First-principles data

Crystal & Symmetry & Functional & Elastic constant C$_{11}$ [GPa] & Elastic constant C$_{12}$ [GPa] & Elastic constant C$_{13}$ [GPa] & Elastic constant C$_{22}$ [GPa] & Elastic constant C$_{23}$ [GPa] & Elastic constant C$_{33}$ [GPa] \\
\hline
YFe2In & Pmma & r²SCAN & 163 & 70.9 & 29.0 & 149 & 52.1 & 149 \\